{"formula": "trigonal C1 Ta2", "sg": "P-3m1, trigonal", "case": "migration of the oxygen interstitial, rate-limiting saddle for three-dimensional diffusion, O bonded to 6 Ta, with host C atoms pushed off their ideal sites", "xc": "r²SCAN", "shortest O-Ta distance [Å]": 2.22, "distance of O from the nearest ideal C site (a vacated one) [Å]": 0.03}